DFT results

La₃Pt₃Bi₄ (#220); r²SCAN+rVV10; ωp 1.63 eV; Fermi-surface rms average of vF 1.85 ×10⁵ m/s; ρλ 39.0 ×10⁻¹⁶ Ω m²